[r²SCAN] TaRhAu (space group I4mm): formation energy from the elements = -0.4 eV/atom
[rVV10] 3R-niobium(IV) sulfide: elastic modulus C33 = 52.54 GPa, elastic modulus C44 = 8.68 GPa, VRH Poisson's ratio = 0.292
[GGA-PBEsol] montroydite (mercury oxide) (space group No. 62): calculated Eg = 1.1 eV [measured: band gap 2.21 eV (300 K)]
[SevenNet-l3i5 (machine-learned potential)] MoBO4 (space group I-4) (remark: doubtful: it relaxed to a cell whose proportions differ from the given one's by over 8%): volume = 16 Å³/atom